First-principles data

| Crystal | Space group | System | Method | Remark | γ_surf [J/m^2] |
|---|---|---|---|---|---|
| HfMoAs | P-62m | (10-10) surface, 18.3 Å film | SOGGA | doubtful: it includes the strain energy of another functional's geometry | 2.4 |
| UPt (001) surface | Cmcm | d_slab = 6.0 Å | PBEsol+SOC | doubtful | 1.7 |
| Mo2CSi | P-6m2 | (11-20) surface, 8.9 Å film | HISS | doubtful: it includes the strain energy of another functional's geometry | 2.7 |
| Ca2CdO3 (001) surface | Immm | d_slab = 15.0 Å | HSE06 | - | 1.5 |
| NbAu4 (110) surface | I4/m | d_slab = 4.5 Å | PBEsol | - | 1.4 |
| Ga2V2O7 (010) surface | C2/m | d_slab = 8.5 Å | LDA | doubtful: it includes the strain energy of another functional's geometry | 1.2 |
| Fr3IrF6 | Fm-3m | (110) surface, 10.2 Å film | HSE06 | - | 0.2 |
| Cs2GeBr6 (110) surface | Fm-3m | d_slab = 7.5 Å | PBEsol+D3 | doubtful: it includes the strain energy of another functional's geometry | 0.2 |
| Y3C (11-20) surface | R-3m | d_slab = 8.9 Å | r2SCAN+SOC | - | 1.2 |
| Ba2CrO3F | P4/nmm | (100) surface, 3.9 Å film | PBEsol | - | 0.8 |
| Ge2Bi2Se5 (010) surface | Cm | d_slab = 11.5 Å | PET-OMAD-S (machine-learned potential) | - | 0.2 |
| PdCu2Al (110) surface | F-43m | d_slab = 8.3 Å | PBEsol | - | 1.6 |